Computed values

Crystal & Case & Method & Remark & Thermodynamically stable charge state over the entire 4H-SiC band gap [e] \\
\hline
Si dangling bond with three O neighbors and an added Cl atom near the polar 4H-SiC/SiO2 interface & 4.6 Å from interface 1 on the amorphous SiO2 side, Si-face (0001) 4H-SiC/SiO2 interface & HSE & one site in one model; shallow levels aren't counted; a lower structure may be missing & 0.00 \\